r2SCAN+DMFT at 600 K with no U on the anions and a fixed double counting gives VWO4 [P-1, #2] (double counting: fixed, bands: r2scan, kelvin: 600, wavelength: 633) (remark: as a metal, which may be false) a band gap in the paramagnetic state (DMFT optics) of 0.0 eV and a DMFT-calculated visible light transmission (VLT) through a 10 nm metal layer of 73 %.

r2SCAN+DMFT at 600 K with no U on the anions and a fixed double counting predicts that CsCo2S2 [I4/mmm, #139] (double counting: fixed, bands: r2scan, kelvin: 600, wavelength: 5000) has a band gap in the paramagnetic state (DMFT optics) of 0.0 eV, a reflectance at a wavelength of 5000 nm from dynamical mean-field theory of 82 %, an optical absorption coefficient α at λ = 5000 nm (DMFT) of 21.3 per μm, a DMFT optical conductivity integrated up to 0.5 eV, normalized to the band-structure value of 81 %, a flat-surface solar absorptivity calculated by DMFT of 64 % and a DMFT-calculated visible light transmission (VLT) through a 10 nm metal layer of 80 %.

r2SCAN+DMFT at 600 K with a fixed double counting predicts that Ti16Co13 [I-43m, #217] (double counting: fixed, kelvin: 600, wavelength: 250) has a band gap in the paramagnetic state (DMFT optics) of 0.0 eV, a reflectance at a wavelength of 250 nm from dynamical mean-field theory of 58 %, an optical absorption coefficient α at λ = 250 nm (DMFT) of 134.4 per μm, a DMFT optical conductivity integrated up to 0.5 eV, normalized to the band-structure value of 106 %, a solar absorptance αs of the smooth metallic surface (DMFT) of 36 % and a DMFT-calculated visible light transmission (VLT) through a 10 nm metal layer of 15 %.

r2SCAN+DMFT at 600 K with no U on the anions and a fixed double counting predicts that Mn2NH [R-3m, #166] (double counting: fixed, bands: r2scan, kelvin: 600, wavelength: 5000) has a band gap in the paramagnetic state (DMFT optics) of 0.0 eV, a reflectance at a wavelength of 5000 nm from dynamical mean-field theory of 81 %, an optical absorption coefficient α at λ = 5000 nm (DMFT) of 24.1 per μm, a DMFT optical conductivity integrated up to 0.5 eV, normalized to the band-structure value of 48 %, a flat-surface solar absorptivity calculated by DMFT of 40 % and a DMFT-calculated visible light transmission (VLT) through a 10 nm metal layer of 27 %.